Task: estimate the transition-state theory on optB88-vdW//r2SCAN+rVV10 result for the reaction O-[C3H9Si]* + Hf(NMe2)4 → O-Hf(NMe2)3* + [C3H9Si]NMe2 (Hf(NMe2)4 = tetrakis(dimethylamido)hafnium) at a full inhibitor layer of (dimethylamino)trimethylsilane (bound by SiMe3(NMe2) + H* → SiC3H9* + C2H7N; 3.1 per nm²) on hydroxylated monoclinic HfO2(-111) surface with 2.3 terminal and 2.3 bridging OH groups per nm² (cell footprint 1.31 nm², gas pressure set to 10 Pa) (remark: not checked against measurements; from a constrained structure, not a true saddle; the final products' energy is unknown; with estimated vibrations).
Answer: log10(net TOF / s⁻¹) at 150 °C, without competing reactions -42.4, log10(net TOF / s⁻¹) at 250 °C, without competing reactions -36.0 and log10(net TOF / s⁻¹) at 350 °C, without competing reactions -31.6